Computed values

Compound & Symmetry & System & Functional & Remark & Result & experimental value \\
\hline
monoclinic Li$_{4}$Pb$_{2}$S$_{5}$O & Cm & - & RS-DDH+SOC & - & calculated bandgap 1.46 eV & - \\
tetragonal Tl$_{2}$MnSiS$_{4}$ & I$\bar{4}$2m & - & DFT-r2SCAN & - & maximum site-projected spin moment 4.385 μ_B & - \\
triclinic Ca$_{2}$VCrF$_{10}$ & P$\bar{1}$ & at a pressure of 6 GPa & AM05 & - & maximum site-projected spin moment 2.776 μ_B & - \\
cubic HfRu$_{3}$C & Pm$\bar{3}$m & - & OFR2 & - & average DOS within approximately ±0.2 eV of the Fermi level 0.286 states/eV per atom & - \\
tetragonal KLiCrO$_{4}$ & I$\bar{4}$ & (001) in-plane biaxial strain of +2% & HSE03 & - & CBM effective mass 3.71 m_0 & - \\
monoclinic C$_{10}$F$_{8}$N$_{2}$ & P2$_{1}$/c & - & rVV10 & doubtful & CBM effective mass 4.78 m_0 & - \\
monoclinic AsS$_{2}$ & C2/m & uniaxial strain ε = +1% along [010] & GW (G0W0 from r²SCAN) & - & calculated bandgap 1.60 eV & - \\
monoclinic Nb$_{2}$CoAl$_{4}$ & Cm & - & MS-PBEl & - & magnetic moment 0.21 μ_B/atom & - \\
tetragonal TaW$_{7}$ & I4/mmm & - & DFT-r2SCAN & - & bulk modulus K 305 GPa & - \\
orthorhombic ZrRuSi & Pnma & uniaxial strain ε = -1.2% along [001] & DFT-HSE06 & - & calculated bandgap 0.00 eV & unstrained ZrRuSi (Fe2P type, P-62m): band gap = 0 eV (a metal, no gap) \\
rhombohedral Al$_{7}$PAs$_{4}$Sb$_{2}$ & R3m & - & BEEF-vdW & - & direction-averaged hole mass m$_{h}$ (harmonic mean) 0.285 m_0; G$_{VRH}$ 36.72 GPa; E$_{VRH}$ 91.89 GPa; elastic stiffness coefficient c$_{11}$ 116.3 GPa; elastic stiffness coefficient c$_{12}$ 35.97 GPa & - \\
monoclinic Hf$_{4}$Pt$_{3}$Pd & Pm & - & DFT (LDA) & - & mean atomic volume 17.8 Å³ per atom & - \\
CdI2-type SiS$_{2}$ & P$\bar{3}$m1 & - & DFT (LDA) & - & reflectance (589 nm) 27.91 %; real part of the complex refractive index at 589 nm 3.239; imaginary refractive index (589 nm) 0.054; real part of the complex refractive index at 193 nm 2.829; imaginary refractive index (193 nm) 2.935; strong optical absorption onset E$_{onset}$ at 10 μm⁻¹ 3.557 eV & - \\
tetragonal VNi$_{2}$ & I4/mmm & - & PET-OMat-S (machine-learned potential) & - & formation energy -0.21 eV atom⁻¹ & - \\
monoclinic SrTeO$_{3}$ & P2$_{1}$/c & - & DFT-PBEsol & - & direction-averaged hole mass m$_{h}$ (harmonic mean) 3.921 m_0 & - \\
monoclinic RbKCu$_{4}$Cl$_{4}$I$_{2}$ & Pm & (100) in-plane biaxial strain of +3% & r²SCAN0 & - & calculated minimum vertical band gap 4.382 eV & - \\
orthorhombic CaRhFeAsP & Imm2 & shear strain of +1.5% between the [010] and [001] directions & DFT-HSE06 & - & calculated bandgap 0.00 eV & - \\
tetragonal Cs$_{2}$TiClBr$_{5}$ & I4mm & - & vdW-DF3-opt1 & doubtful & CBM effective mass 2.07 m_0 & - \\
In3AlP3As & Cm & - & HSE06@PBE & - & calculated minimum vertical band gap 1.589 eV & - \\
rhombohedral AcCd$_{2}$BiO$_{6}$ & R3 & (0001) in-plane biaxial strain of -3.6% & DFT-r2SCAN & - & CBM effective mass 0.30 m_0 & - \\
GaInPAs & Ima2 & - & DFT-HSE06 & - & formation energy -0.38 eV atom⁻¹ & - \\
Bi2CN2O2 & P-3m1 & - & WC & - & formation energy -0.50 eV atom⁻¹ & - \\
PtNb2Se6 & C2/m & at 2 GPa & rev-vdW-DF2 & - & mean atomic volume 21.0 Å³ per atom & - \\
rhombohedral SnAu & R$\bar{3}$m & - & DFT-PBEsol & - & aggregate compressional wave velocity V$_{P}$ 2.791 km s⁻¹; shear sound speed (polycrystalline) 1.156 km s⁻¹; Θ$_{D}$ (elastic) 138.4 K & - \\